Computed values

bare GaN(10-10), ordered monolayer of the carboxylic acid C12H22O2 (R-COOH → RCOO* + H*, R = undec-10-enyl, H* on a surface anion)
functional: optB88-vdW on rev-vdW-DF2 geometries
remark: this kind of calculation missed its lab check
most favourable monolayer density in terms of energy per molecule (of 2.43, 3.04 and 4.06): 3.04 molecules/nm²